DFT results

When a sheet of InGa2Te2Se [Cm] (2 layers) is calculated with PBEsol+D3, the hole effective mass m_h* harmonically averaged over directions is 0.451 m₀.

When La4SrTe5 [I4/mmm] is calculated with HSE06 (remark: doubtful: it includes the strain energy of another functional's geometry), the formation enthalpy is -1.8 eV/atom.

We ran r2SCAN on a neutral fluorine vacancy (VF) in PdSrF6 [R-3] (periodic cell with 32 atoms) and found that its net spin magnetisation per cell is 1 μB and its largest atomic spin magnetic moment is 0.615 μB.

We ran HSE03 on the (110) surface of GaVO4 (gallium vanadate) [Cmcm] (thickness t = 4.6 Å) (remark: doubtful: it includes the strain energy of another functional's geometry) and found that its surface energy per unit area is 0.7 J/m2.

We ran PET-OMat-S (machine-learned potential) on Sc4Sb3Te [Cmmm] and found that its atomic volume is 26 Å³/atom.

When Hf3S5Te [P3m1] is calculated with LDA (remark: doubtful), the DOS within ~0.4 eV of E_F is 0.198 states/eV per atom.

When a substitutional nickel impurity at the aluminum site (NiAl) in L10 titanium aluminide (substituted fraction x = 1/16) is calculated with HSE06, the DOS within ~0.4 eV of E_F is 0.620 states/eV per atom.

When PtNa2S2 [Immm] is calculated with HISS+SOC, the theoretical minimum vertical band gap is 3.190 eV and the hole effective mass m_h* harmonically averaged over directions is 1.050 m₀.

We ran r2SCAN+D3(BJ) on WTaS4 [Pmmn] and found that its unit-cell edge length a is 3.250 Å, its unit-cell parameter b is 12.23 Å, its c-axis length is 5.640 Å, its volumetric mass density is 7.302 g cm⁻³, its mean nearest-neighbour (NN) spacing is 2.419 Å and its average interlayer distance d is 6.117 Å.

We ran PBEsol on a neutral Sb vacancy (site 1 of 3) in Y6AsSb5 [C2/m] (36-atom cell) and found that its DOS within ~0.4 eV of E_F is 0.260 states/eV per atom.

We ran rVV10 on VMo2WS8 [P3m1] and found that its DOS within ~0.4 eV of E_F is 0.148 states/eV per atom, its degree of spin polarisation around E_F is -32.66 % and its largest atomic spin magnetic moment is 0.764 μB.

When a neutral tantalum antisite on the hafnium site (TaHf) in AuTaHf2 [P4/mmm] (relative to the pure elements, supercell of 32 atoms) is calculated with PBEsol (remark: doubtful: it relaxed to a cell whose proportions differ from the given one's by over 8%), the formation energy E_f is 0.4 eV.

We ran PBEsol on the (010) surface of HgCdMgTe3 [Cm] (thickness t = 6.9 Å) and found that its electron affinity (EA) is 3.7 eV.

We ran MS1 on a substitutional sodium impurity at the calcium site (NaCa) in Ca2SnO4 (calcium orthostannate) [Pbam] (substituted fraction x = 1/8) and found that its net spin magnetisation per cell is 0.999 μB and its largest atomic spin magnetic moment is 0.165 μB.

When Ir3Y [C2/m] is calculated with vdW-DF-cx (remark: doubtful: it includes the strain energy of another functional's geometry), the formation enthalpy is -0.6 eV/atom.

We ran r2SCAN+D4 on a sheet of InGaSSe [Cm] (3 layers) (remark: doubtful) and found that its E_vac − E_VBM is 5.7 eV.